| Formula | Symmetry | System | Method | Substitution energy [eV] |
|---|---|---|---|---|
| trigonal TaPt3Se8 | P-3m1, no. 164 | Cl_Se defect (site 2 of 4), site fraction 1/24 | rVV10 | 0.02 |